{"compound": "HfAsN", "space_group": "P4/nmm", "method": "r²SCAN", "remark": "without LO-TO splitting", "top optical phonon [cm⁻¹]": 689}
{"compound": "ZrCl₃Br", "space_group": "Pmn2₁", "system": "in the unit cell of SnCl₃Br", "method": "rVV10", "remark": "without LO-TO splitting", "top optical phonon [cm⁻¹]": 401}
{"compound": "ZrHf₂SSe₅", "space_group": "P3m1", "system": "in the unit cell of ZrPt₂SSe₅", "method": "rVV10", "remark": "without LO-TO splitting", "top optical phonon [cm⁻¹]": 300}
{"compound": "iron aluminum silicide (Fe₃Al₂Si)", "space_group": "P3̄m1", "method": "r²SCAN", "remark": "without LO-TO splitting", "top optical phonon [cm⁻¹]": 410}
{"compound": "lithium iron fluoride (LiFeF₆)", "space_group": "R3̄", "method": "HSE06", "remark": "without LO-TO splitting", "top optical phonon [cm⁻¹]": 684}
{"compound": "Mg4HgSTe4", "space_group": "R3m", "system": "on the lattice of Cd4HgSTe4", "method": "r²SCAN", "remark": "without LO-TO splitting", "top optical phonon [cm⁻¹]": 344}
{"compound": "RbFeF6", "space_group": "R-3m", "method": "B3LYP", "remark": "without LO-TO splitting", "top optical phonon [cm⁻¹]": 667}
{"compound": "aluminum niobium oxide (AlNbO₄)", "space_group": "P2/c", "system": "+2% isotropic strain within the (100) plane", "method": "PBEsol", "remark": "without LO-TO splitting", "top optical phonon [cm⁻¹]": 818}
{"compound": "lead mercury sulfide (PbHgS₂)", "space_group": "P3m1", "method": "PET-OMAD-S (machine-learned potential)", "remark": "without LO-TO splitting", "top optical phonon [cm⁻¹]": 270}
{"compound": "nickel tin antimonide (Ni₆SnSb)", "space_group": "P6̄m2", "method": "r²SCAN", "remark": "without LO-TO splitting", "top optical phonon [cm⁻¹]": 266}
{"compound": "ordered Mo₀.₇₅W₀.₂₅N", "space_group": "P6̄m2", "method": "r²SCAN", "remark": "without LO-TO splitting", "top optical phonon [cm⁻¹]": 596}
{"compound": "Ca4TeSeF4", "space_group": "Cmmm", "system": "+2% biaxial strain in the (001) plane", "method": "PET-OMAD-S (machine-learned potential)", "remark": "without LO-TO splitting", "top optical phonon [cm⁻¹]": 365}